Relaxed structures from a DFT study of a neutral Bi atom on Si's site in clean Si(001)-2×1, with its top layer of Ge

They can include metastable forms and reference structures, such as a clean host or a free molecule. Learned potentials proposed many of the starting structures, and made any amorphous part.

A slab (BiGe16H32Si207, net moment 1 μB), relaxed in r2SCAN+rVV10 with the first 64 atoms held:
256
Lattice="15.3748 0 0 0 15.3748 0 0 0 32.5" pbc="T T F"
H 1.133 1.922 6
H 2.711 1.922 6
H 4.977 1.922 6
H 6.554 1.922 6
H 8.82 1.922 6
H 10.398 1.922 6
H 12.664 1.922 6
H 14.242 1.922 6
H 1.133 5.766 6
H 2.711 5.766 6
H 4.977 5.766 6
H 6.554 5.766 6
H 8.82 5.766 6
H 10.398 5.766 6
H 12.664 5.766 6
H 14.242 5.766 6
H 1.133 9.609 6
H 2.711 9.609 6
H 4.977 9.609 6
H 6.554 9.609 6
H 8.82 9.609 6
H 10.398 9.609 6
H 12.664 9.609 6
H 14.242 9.609 6
H 1.133 13.453 6
H 2.711 13.453 6
H 4.977 13.453 6
H 6.554 13.453 6
H 8.82 13.453 6
H 10.398 13.453 6
H 12.664 13.453 6
H 14.242 13.453 6
Si 0 1.922 6.968
Si 3.844 1.922 6.968
Si 7.687 1.922 6.968
Si 11.531 1.922 6.968
Si 0 5.766 6.968
Si 3.844 5.766 6.968
Si 7.687 5.766 6.968
Si 11.531 5.766 6.968
Si 0 9.609 6.968
Si 3.844 9.609 6.968
Si 7.687 9.609 6.968
Si 11.531 9.609 6.968
Si 0 13.453 6.968
Si 3.844 13.453 6.968
Si 7.687 13.453 6.968
Si 11.531 13.453 6.968
Si 0 0 8.327
Si 3.844 0 8.327
Si 7.687 0 8.327
Si 11.531 0 8.327
Si 0 3.844 8.327
Si 3.844 3.844 8.327
Si 7.687 3.844 8.327
Si 11.531 3.844 8.327
Si 0 7.687 8.327
Si 3.844 7.687 8.327
Si 7.687 7.687 8.327
Si 11.531 7.687 8.327
Si 0 11.531 8.327
Si 3.844 11.531 8.327
Si 7.687 11.531 8.327
Si 11.531 11.531 8.327
Si 1.922 0 9.682
Si 5.766 0 9.687
Si 9.609 0 9.681
Si 13.453 0 9.687
Si 1.922 3.844 9.682
Si 5.766 3.844 9.687
Si 9.609 3.844 9.682
Si 13.453 3.844 9.687
Si 1.922 7.687 9.682
Si 5.766 7.687 9.687
Si 9.609 7.687 9.682
Si 13.453 7.687 9.687
Si 1.922 11.531 9.682
Si 5.766 11.531 9.687
Si 9.609 11.531 9.681
Si 13.453 11.531 9.687
Si 1.922 1.922 11.038
Si 5.766 1.922 11.047
Si 9.609 1.922 11.038
Si 13.453 1.922 11.048
Si 1.922 5.765 11.038
Si 5.766 5.765 11.048
Si 9.609 5.765 11.038
Si 13.453 5.766 11.048
Si 1.922 9.609 11.037
Si 5.766 9.609 11.047
Si 9.609 9.609 11.038
Si 13.453 9.609 11.048
Si 1.922 13.453 11.038
Si 5.766 13.453 11.047
Si 9.609 13.453 11.037
Si 13.451 13.453 11.047
Si 0.006 1.922 12.402
Si 3.839 1.922 12.401
Si 7.694 1.921 12.402
Si 11.525 1.922 12.402
Si 0.006 5.765 12.401
Si 3.838 5.765 12.401
Si 7.694 5.765 12.402
Si 11.525 5.765 12.402
Si 0.006 9.609 12.402
Si 3.839 9.609 12.4
Si 7.693 9.609 12.402
Si 11.525 9.61 12.402
Si 0.004 13.452 12.399
Si 3.839 13.454 12.401
Si 7.693 13.453 12.401
Si 11.523 13.454 12.401
Si 3.835 0.002 13.761
Si 7.695 0 13.761
Si 11.517 0 13.761
Si 0.012 3.844 13.761
Si 3.839 3.844 13.76
Si 7.701 3.843 13.761
Si 11.525 3.844 13.762
Si 0.006 7.687 13.76
Si 3.832 7.687 13.76
Si 7.694 7.687 13.761
Si 11.518 7.687 13.761
Si 0.009 11.532 13.759
Si 3.837 11.531 13.758
Si 7.7 11.531 13.76
Si 11.523 11.532 13.76
Si 0.007 15.373 13.758
Si 5.765 0.001 15.104
Si 9.605 0.001 15.141
Si 13.45 -0.001 15.097
Si 1.926 3.843 15.138
Si 5.771 3.842 15.1
Si 9.613 3.843 15.141
Si 13.456 3.844 15.102
Si 1.919 7.687 15.137
Si 5.762 7.687 15.1
Si 9.605 7.687 15.141
Si 13.449 7.687 15.099
Si 1.924 11.534 15.134
Si 5.769 11.532 15.098
Si 9.612 11.532 15.14
Si 13.454 11.532 15.1
Si 1.92 15.372 15.135
Si 13.454 1.918 16.449
Si 5.763 9.611 16.449
Si 13.455 13.454 16.45
Si 1.92 1.918 16.501
Si 5.773 1.924 16.456
Si 9.611 1.922 16.51
Si 1.922 5.765 16.506
Si 5.767 5.764 16.451
Si 9.611 5.765 16.509
Si 13.451 5.767 16.452
Si 1.913 9.613 16.498
Si 9.606 9.609 16.507
Si 13.445 9.608 16.45
Si 1.931 13.453 16.506
Si 5.769 13.452 16.453
Si 9.61 13.454 16.508
Si 3.87 1.911 17.83
Si 11.564 1.916 17.838
Si 15.347 1.92 17.835
Si 3.875 5.764 17.837
Si 7.659 5.762 17.84
Si 11.56 5.767 17.843
Si 15.346 5.763 17.836
Si 3.863 9.62 17.825
Si 7.654 9.613 17.837
Si 11.554 9.604 17.843
Si 15.339 9.611 17.833
Si 3.88 13.455 17.844
Si 7.659 13.454 17.842
Si 11.562 13.459 17.837
Si 15.354 13.454 17.831
Si 7.665 1.926 17.85
Si 3.922 0.002 19.206
Si 7.671 -0.001 19.204
Si 11.596 -0.001 19.205
Si 3.863 3.831 19.185
Si 11.567 3.84 19.192
Si 15.306 3.841 19.194
Si 7.639 3.851 19.215
Si 3.884 7.7 19.178
Si 7.655 7.688 19.191
Si 11.578 7.685 19.213
Si 15.329 7.688 19.19
Si 3.876 11.53 19.201
Si 7.626 11.531 19.202
Si 11.563 11.534 19.188
Si 15.318 11.534 19.189
Si 15.359 15.372 19.193
Si 9.634 0.013 20.48
Si 1.896 3.834 20.456
Si 9.612 3.84 20.478
Si 1.924 7.69 20.452
Si 9.606 7.689 20.486
Si 1.903 11.53 20.462
Si 9.596 11.541 20.457
Si 1.955 15.373 20.464
Si 5.733 3.811 20.634
Si 13.431 3.84 20.65
Si 5.77 7.726 20.613
Si 13.437 11.538 20.63
Si 13.49 15.373 20.638
Si 5.807 0.011 20.659
Si 13.466 7.678 20.653
Si 5.748 11.533 20.657
Si 1.94 1.919 21.808
Si 9.667 1.931 21.823
Si 1.864 5.763 21.781
Si 9.712 5.759 21.803
Si 1.923 9.605 21.799
Si 9.625 9.624 21.803
Si 1.932 13.451 21.805
Si 9.62 13.454 21.806
Si 5.564 5.784 21.921
Si 13.466 1.912 22.031
Si 13.469 9.619 22.015
Si 5.778 13.458 22.047
Si 13.466 13.451 22.028
Si 5.808 1.922 22.079
Si 13.43 5.758 22.054
Si 5.769 9.609 22.058
Si 3.786 1.793 23.313
Si 11.485 1.829 23.298
Si 0.086 2.047 23.297
Si 7.841 2.01 23.331
Si 0.051 5.626 23.304
Si 3.673 5.903 23.292
Si 3.759 9.479 23.309
Si 11.483 9.512 23.292
Si 0.079 9.739 23.3
Si 7.787 9.806 23.306
Si 0.086 13.324 23.302
Si 7.779 13.316 23.312
Si 3.776 13.584 23.31
Si 11.474 13.586 23.3
Si 11.453 5.825 23.351
Bi 7.669 5.587 23.559
Ge 0.945 0 24.115
Ge 2.885 3.829 24.117
Ge 0.918 7.681 24.112
Ge 2.907 11.536 24.116
Ge 10.607 11.551 24.118
Ge 8.705 15.331 24.09
Ge 8.827 7.908 24.244
Ge 10.861 3.796 24.474
Ge 3.322 0 24.92
Ge 11.065 0.01 24.893
Ge 0.509 3.835 24.918
Ge 3.296 7.689 24.924
Ge 11.194 7.71 24.921
Ge 0.529 11.53 24.914
Ge 8.228 11.562 24.944
Ge 8.439 3.506 25.227

A slab (BiGe16H32Si207, net moment 1 μB), relaxed in r2SCAN+rVV10 with the first 64 atoms held:
256
Lattice="15.3748 0 0 0 15.3748 0 0 0 32.5" pbc="T T F"
H 1.133 1.922 6
H 2.711 1.922 6
H 4.977 1.922 6
H 6.554 1.922 6
H 8.82 1.922 6
H 10.398 1.922 6
H 12.664 1.922 6
H 14.242 1.922 6
H 1.133 5.766 6
H 2.711 5.766 6
H 4.977 5.766 6
H 6.554 5.766 6
H 8.82 5.766 6
H 10.398 5.766 6
H 12.664 5.766 6
H 14.242 5.766 6
H 1.133 9.609 6
H 2.711 9.609 6
H 4.977 9.609 6
H 6.554 9.609 6
H 8.82 9.609 6
H 10.398 9.609 6
H 12.664 9.609 6
H 14.242 9.609 6
H 1.133 13.453 6
H 2.711 13.453 6
H 4.977 13.453 6
H 6.554 13.453 6
H 8.82 13.453 6
H 10.398 13.453 6
H 12.664 13.453 6
H 14.242 13.453 6
Si 0 1.922 6.968
Si 3.844 1.922 6.968
Si 7.687 1.922 6.968
Si 11.531 1.922 6.968
Si 0 5.766 6.968
Si 3.844 5.766 6.968
Si 7.687 5.766 6.968
Si 11.531 5.766 6.968
Si 0 9.609 6.968
Si 3.844 9.609 6.968
Si 7.687 9.609 6.968
Si 11.531 9.609 6.968
Si 0 13.453 6.968
Si 3.844 13.453 6.968
Si 7.687 13.453 6.968
Si 11.531 13.453 6.968
Si 0 0 8.327
Si 3.844 0 8.327
Si 7.687 0 8.327
Si 11.531 0 8.327
Si 0 3.844 8.327
Si 3.844 3.844 8.327
Si 7.687 3.844 8.327
Si 11.531 3.844 8.327
Si 0 7.687 8.327
Si 3.844 7.687 8.327
Si 7.687 7.687 8.327
Si 11.531 7.687 8.327
Si 0 11.531 8.327
Si 3.844 11.531 8.327
Si 7.687 11.531 8.327
Si 11.531 11.531 8.327
Si 1.922 0 9.682
Si 5.766 0 9.687
Si 9.609 0 9.681
Si 13.453 0 9.687
Si 1.922 3.844 9.682
Si 5.766 3.844 9.687
Si 9.609 3.844 9.682
Si 13.453 3.844 9.687
Si 1.922 7.688 9.681
Si 5.766 7.687 9.687
Si 9.609 7.687 9.682
Si 13.453 7.688 9.687
Si 1.922 11.531 9.682
Si 5.766 11.531 9.687
Si 9.609 11.531 9.681
Si 13.453 11.531 9.687
Si 1.922 1.922 11.038
Si 5.766 1.922 11.047
Si 9.609 1.922 11.038
Si 13.453 1.922 11.048
Si 1.922 5.766 11.038
Si 5.766 5.766 11.047
Si 9.609 5.766 11.038
Si 13.453 5.766 11.048
Si 1.922 9.609 11.038
Si 5.766 9.609 11.048
Si 9.609 9.609 11.038
Si 13.453 9.609 11.048
Si 1.922 13.453 11.038
Si 5.766 13.453 11.047
Si 9.609 13.453 11.037
Si 13.451 13.453 11.046
Si 0.006 1.921 12.402
Si 3.838 1.923 12.401
Si 7.694 1.922 12.402
Si 11.525 1.922 12.402
Si 0.006 5.766 12.401
Si 3.838 5.767 12.401
Si 7.694 5.765 12.401
Si 11.525 5.766 12.402
Si 0.007 9.609 12.402
Si 3.839 9.609 12.401
Si 7.694 9.609 12.402
Si 11.525 9.609 12.402
Si 0.004 13.453 12.399
Si 3.839 13.452 12.401
Si 7.693 13.452 12.401
Si 11.524 13.453 12.401
Si 3.838 0 13.759
Si 7.7 -0.001 13.76
Si 11.523 -0.001 13.76
Si 0.006 3.844 13.76
Si 3.832 3.845 13.76
Si 7.694 3.844 13.761
Si 11.518 3.845 13.761
Si 0.012 7.686 13.761
Si 3.839 7.688 13.761
Si 7.701 7.687 13.761
Si 11.525 7.688 13.762
Si 0.007 11.533 13.758
Si 3.835 11.53 13.761
Si 7.694 11.531 13.761
Si 11.517 11.532 13.761
Si 0.01 15.373 13.759
Si 5.769 -0.001 15.099
Si 9.612 -0.001 15.14
Si 13.454 -0.001 15.1
Si 1.919 3.844 15.137
Si 5.762 3.845 15.1
Si 9.605 3.844 15.141
Si 13.449 3.844 15.099
Si 1.926 7.688 15.138
Si 5.771 7.689 15.1
Si 9.613 7.688 15.141
Si 13.456 7.687 15.102
Si 1.92 11.533 15.135
Si 5.765 11.53 15.103
Si 9.605 11.53 15.141
Si 13.45 11.532 15.096
Si 1.924 15.371 15.134
Si 5.763 1.921 16.448
Si 13.446 1.923 16.449
Si 13.453 9.613 16.448
Si 1.913 1.918 16.498
Si 9.607 1.922 16.507
Si 1.922 5.766 16.506
Si 5.767 5.767 16.452
Si 9.611 5.766 16.509
Si 13.451 5.764 16.452
Si 1.92 9.613 16.501
Si 5.772 9.608 16.455
Si 9.611 9.609 16.511
Si 1.931 13.452 16.506
Si 5.769 13.454 16.453
Si 9.61 13.452 16.508
Si 13.456 13.451 16.45
Si 3.863 1.911 17.825
Si 7.655 1.919 17.837
Si 11.555 1.927 17.842
Si 15.339 1.921 17.832
Si 3.874 5.767 17.838
Si 7.659 5.77 17.84
Si 11.559 5.764 17.843
Si 15.346 5.768 17.837
Si 3.871 9.62 17.829
Si 7.664 9.606 17.849
Si 11.564 9.614 17.838
Si 15.346 9.612 17.834
Si 11.562 13.446 17.837
Si 3.88 13.451 17.845
Si 7.66 13.452 17.842
Si 15.355 13.452 17.831
Si 3.876 0.002 19.202
Si 7.626 0.001 19.202
Si 3.884 3.831 19.179
Si 7.655 3.843 19.191
Si 11.578 3.845 19.212
Si 15.329 3.843 19.19
Si 3.863 7.701 19.185
Si 7.638 7.681 19.214
Si 11.566 7.691 19.193
Si 15.305 7.691 19.194
Si 3.922 11.529 19.207
Si 7.671 11.532 19.204
Si 11.597 11.531 19.205
Si 15.359 11.533 19.193
Si 11.563 15.372 19.188
Si 15.318 15.373 19.188
Si 1.903 0.001 20.462
Si 1.923 3.84 20.452
Si 9.607 3.842 20.486
Si 1.895 7.698 20.456
Si 9.61 7.692 20.478
Si 1.955 11.532 20.464
Si 9.635 11.518 20.479
Si 9.596 15.367 20.456
Si 5.77 3.805 20.613
Si 5.733 7.72 20.633
Si 13.43 7.69 20.65
Si 13.49 11.532 20.639
Si 13.438 15.367 20.63
Si 13.465 3.853 20.653
Si 5.807 11.52 20.659
Si 5.748 15.373 20.657
Si 1.922 1.925 21.801
Si 9.624 1.908 21.804
Si 1.863 5.767 21.778
Si 9.709 5.772 21.802
Si 1.939 9.612 21.811
Si 9.666 9.602 21.825
Si 1.932 13.455 21.803
Si 9.621 13.453 21.804
Si 5.564 5.748 21.92
Si 13.468 1.911 22.016
Si 13.465 9.618 22.032
Si 5.779 13.448 22.046
Si 13.467 13.454 22.028
Si 5.768 1.922 22.059
Si 13.428 5.772 22.054
Si 5.806 9.609 22.079
Si 7.787 1.722 23.307
Si 0.077 1.787 23.302
Si 11.483 2.022 23.293
Si 3.759 2.057 23.311
Si 3.672 5.633 23.289
Si 0.051 5.9 23.302
Si 0.084 9.48 23.3
Si 7.838 9.517 23.333
Si 3.786 9.743 23.317
Si 11.484 9.703 23.301
Si 3.776 13.327 23.308
Si 11.474 13.323 23.299
Si 0.087 13.577 23.3
Si 7.781 13.587 23.31
Si 11.451 5.709 23.352
Bi 7.668 5.938 23.56
Ge 2.907 0 24.116
Ge 0.917 3.845 24.111
Ge 2.883 7.707 24.117
Ge 0.944 11.526 24.116
Ge 8.704 11.571 24.089
Ge 10.607 15.357 24.121
Ge 8.828 3.618 24.25
Ge 10.866 7.737 24.482
Ge 3.294 3.849 24.923
Ge 11.196 3.823 24.922
Ge 0.508 7.689 24.918
Ge 3.322 11.537 24.921
Ge 11.064 11.523 24.892
Ge 8.227 15.34 24.944
Ge 0.529 15.37 24.914
Ge 8.438 8.021 25.225

A slab (BiGe16H32Si207, net moment 1 μB), relaxed in r2SCAN+rVV10 with the first 64 atoms held:
256
Lattice="15.3748 0 0 0 15.3748 0 0 0 32.5" pbc="T T F"
H 1.133 1.922 6
H 2.711 1.922 6
H 4.977 1.922 6
H 6.554 1.922 6
H 8.82 1.922 6
H 10.398 1.922 6
H 12.664 1.922 6
H 14.242 1.922 6
H 1.133 5.766 6
H 2.711 5.766 6
H 4.977 5.766 6
H 6.554 5.766 6
H 8.82 5.766 6
H 10.398 5.766 6
H 12.664 5.766 6
H 14.242 5.766 6
H 1.133 9.609 6
H 2.711 9.609 6
H 4.977 9.609 6
H 6.554 9.609 6
H 8.82 9.609 6
H 10.398 9.609 6
H 12.664 9.609 6
H 14.242 9.609 6
H 1.133 13.453 6
H 2.711 13.453 6
H 4.977 13.453 6
H 6.554 13.453 6
H 8.82 13.453 6
H 10.398 13.453 6
H 12.664 13.453 6
H 14.242 13.453 6
Si 0 1.922 6.968
Si 3.844 1.922 6.968
Si 7.687 1.922 6.968
Si 11.531 1.922 6.968
Si 0 5.766 6.968
Si 3.844 5.766 6.968
Si 7.687 5.766 6.968
Si 11.531 5.766 6.968
Si 0 9.609 6.968
Si 3.844 9.609 6.968
Si 7.687 9.609 6.968
Si 11.531 9.609 6.968
Si 0 13.453 6.968
Si 3.844 13.453 6.968
Si 7.687 13.453 6.968
Si 11.531 13.453 6.968
Si 0 0 8.327
Si 3.844 0 8.327
Si 7.687 0 8.327
Si 11.531 0 8.327
Si 0 3.844 8.327
Si 3.844 3.844 8.327
Si 7.687 3.844 8.327
Si 11.531 3.844 8.327
Si 0 7.687 8.327
Si 3.844 7.687 8.327
Si 7.687 7.687 8.327
Si 11.531 7.687 8.327
Si 0 11.531 8.327
Si 3.844 11.531 8.327
Si 7.687 11.531 8.327
Si 11.531 11.531 8.327
Si 1.922 0 9.682
Si 5.766 0 9.687
Si 9.609 0 9.681
Si 13.453 0 9.687
Si 1.922 3.844 9.682
Si 5.766 3.844 9.687
Si 9.609 3.844 9.682
Si 13.453 3.844 9.687
Si 1.922 7.688 9.682
Si 5.766 7.687 9.687
Si 9.609 7.687 9.682
Si 13.453 7.688 9.687
Si 1.922 11.531 9.681
Si 5.766 11.531 9.687
Si 9.609 11.531 9.681
Si 13.452 11.531 9.687
Si 1.923 1.922 11.038
Si 5.766 1.922 11.047
Si 9.609 1.922 11.038
Si 13.453 1.922 11.048
Si 1.922 5.766 11.037
Si 5.766 5.765 11.048
Si 9.609 5.766 11.037
Si 13.452 5.766 11.048
Si 1.923 9.61 11.038
Si 5.766 9.609 11.047
Si 9.609 9.609 11.038
Si 13.453 9.609 11.048
Si 1.923 13.453 11.038
Si 5.766 13.453 11.047
Si 9.608 13.453 11.037
Si 13.451 13.453 11.047
Si 0.007 1.922 12.401
Si 3.839 1.922 12.402
Si 7.693 1.921 12.402
Si 11.524 1.922 12.402
Si 0.006 5.766 12.4
Si 3.838 5.766 12.401
Si 7.693 5.766 12.402
Si 11.524 5.766 12.401
Si 0.006 9.609 12.401
Si 3.839 9.61 12.402
Si 7.693 9.609 12.402
Si 11.524 9.61 12.402
Si 0.005 13.452 12.398
Si 3.839 13.453 12.402
Si 7.693 13.452 12.401
Si 11.523 13.453 12.401
Si 3.836 0 13.761
Si 7.694 -0.001 13.761
Si 11.517 0 13.76
Si 0.012 3.845 13.759
Si 3.838 3.844 13.761
Si 7.7 3.844 13.761
Si 11.524 3.844 13.761
Si 0.006 7.687 13.759
Si 3.832 7.688 13.761
Si 7.693 7.687 13.761
Si 11.517 7.688 13.76
Si 0.011 11.532 13.759
Si 3.84 11.531 13.762
Si 7.7 11.531 13.761
Si 11.522 11.532 13.761
Si 0.008 15.372 13.757
Si 9.604 -0.001 15.14
Si 13.45 -0.001 15.094
Si 1.925 3.844 15.137
Si 5.77 3.844 15.101
Si 9.612 3.844 15.141
Si 13.456 3.845 15.099
Si 1.918 7.687 15.137
Si 5.762 7.688 15.102
Si 9.604 7.688 15.141
Si 13.448 7.688 15.098
Si 1.925 11.533 15.135
Si 5.772 11.532 15.104
Si 9.611 11.531 15.142
Si 13.455 11.532 15.099
Si 1.92 15.37 15.134
Si 5.765 15.373 15.105
Si 13.454 1.919 16.444
Si 13.446 9.609 16.449
Si 13.457 13.455 16.448
Si 1.919 1.917 16.497
Si 5.77 1.923 16.453
Si 9.609 1.922 16.507
Si 1.92 5.766 16.506
Si 5.766 5.765 16.452
Si 9.608 5.766 16.509
Si 13.449 5.768 16.45
Si 1.914 9.612 16.5
Si 5.765 9.609 16.455
Si 9.605 9.609 16.51
Si 1.932 13.452 16.506
Si 5.773 13.452 16.459
Si 9.609 13.453 16.509
Si 3.868 1.912 17.827
Si 7.662 1.926 17.846
Si 11.563 1.919 17.832
Si 15.346 1.917 17.83
Si 3.872 5.767 17.837
Si 7.657 5.766 17.842
Si 11.557 5.771 17.841
Si 15.343 5.765 17.836
Si 3.863 9.618 17.829
Si 7.656 9.61 17.847
Si 11.555 9.608 17.84
Si 15.339 9.611 17.832
Si 3.881 13.45 17.846
Si 11.564 13.455 17.833
Si 15.355 13.45 17.83
Si 7.664 13.45 17.852
Si 3.918 0.002 19.201
Si 7.671 0.005 19.205
Si 11.603 0.001 19.193
Si 3.859 3.833 19.181
Si 7.633 3.849 19.21
Si 11.561 3.841 19.186
Si 15.305 3.837 19.187
Si 3.887 7.7 19.185
Si 7.656 7.684 19.204
Si 11.582 7.69 19.209
Si 15.33 7.69 19.19
Si 3.879 11.527 19.207
Si 7.633 11.526 19.215
Si 11.561 11.536 19.19
Si 15.316 11.532 19.191
Si 15.359 15.37 19.189
Si 9.645 0.009 20.468
Si 1.892 3.835 20.453
Si 9.605 3.852 20.473
Si 1.924 7.693 20.453
Si 9.617 7.703 20.486
Si 1.901 11.527 20.464
Si 9.605 11.521 20.473
Si 1.953 15.371 20.461
Si 5.728 3.816 20.63
Si 13.427 3.841 20.637
Si 5.767 7.726 20.63
Si 13.434 11.532 20.631
Si 13.49 15.364 20.634
Si 5.8 0.006 20.655
Si 13.466 7.688 20.652
Si 5.75 11.52 20.665
Si 1.93 1.919 21.801
Si 9.639 1.933 21.812
Si 1.855 5.765 21.778
Si 9.666 5.772 21.8
Si 1.918 9.605 21.807
Si 9.6 9.614 21.835
Si 1.927 13.45 21.805
Si 9.621 13.454 21.799
Si 5.566 5.773 21.935
Si 13.471 1.91 22.015
Si 13.425 5.756 22.036
Si 13.443 9.621 22.028
Si 13.456 13.446 22.031
Si 5.77 13.455 22.04
Si 5.779 1.924 22.064
Si 5.784 9.607 22.083
Si 3.769 1.789 23.317
Si 11.498 1.76 23.304
Si 0.082 2.041 23.296
Si 7.803 2.015 23.315
Si 0.04 5.633 23.297
Si 3.664 5.902 23.292
Si 11.449 5.892 23.333
Si 3.76 9.472 23.311
Si 11.463 9.461 23.315
Si 0.064 9.74 23.297
Si 7.804 9.739 23.331
Si 0.078 13.318 23.301
Si 7.772 13.319 23.296
Si 3.77 13.576 23.308
Si 11.459 13.552 23.302
Bi 7.67 5.743 23.57
Ge 2.867 3.829 24.11
Ge 10.658 3.794 24.14
Ge 0.904 7.686 24.114
Ge 2.903 11.526 24.117
Ge 10.577 11.511 24.118
Ge 8.667 15.34 24.088
Ge 0.939 15.366 24.115
Ge 8.615 7.986 24.765
Ge 0.494 3.838 24.909
Ge 3.283 7.685 24.927
Ge 0.524 11.527 24.913
Ge 8.202 11.558 24.914
Ge 11.035 15.346 24.915
Ge 3.316 15.367 24.921
Ge 11.174 7.701 24.981
Ge 8.349 3.562 25.146
